Computed values

The (10-11) facet of Ba<sub>2</sub>SeTe (space group R-3m) (half a plane of Te termination above Ba) was studied in r2SCAN+rVV10, where its filled surface states above valence top equals 0.43 eV and its tensile surface stress averaged over directions equals 0.1 N/m.